| compound | symmetry | case | method | remark | surface energy [J/m²] |
|---|---|---|---|---|---|
| perovskite SrHfS3 | Pnma | (001) surface | r2SCAN meta-GGA | - | 0.67 |
| (310)-oriented MgPd2In3 surface | Cmcm | - | r2SCAN meta-GGA | - | 0.98 |
| (001)-oriented RuRh16Pt7 surface | Cm | - | r2SCAN meta-GGA | - | 2.45 |
| (0001)-oriented Na2Sn2Ge2O7 surface | P-3 | - | r2SCAN meta-GGA | - | 0.34 |
| AcAl12 | I4/mmm | (112) surface | r2SCAN meta-GGA | - | 0.95 |
| (010)-oriented Y2Mo3O12 surface | Pba2 | - | r2SCAN meta-GGA | - | 0.67 |
| (01-15)-oriented MgZr3Ni8 surface | R3m | spin polarisation off | r2SCAN meta-GGA | - | 2.18 |
| (10-12)-oriented NiAs-type VP surface | P6_3/mmc | - | r²SCAN+rVV10 | - | 2.26 |
| (103)-oriented YZnAsO surface | P4/nmm | - | r²SCAN+rVV10 | may be polar | 1.12 |
| (100)-oriented Zr6Nb2O17 surface | C2 | - | r2SCAN meta-GGA | - | 2.52 |
| (010)-oriented InGa15Mo8O48 surface | Fmm2 | - | r2SCAN meta-GGA | - | 0.72 |
| (011)-oriented Mg11Mn2O13 surface | Immm | - | r2SCAN meta-GGA | - | 1.29 |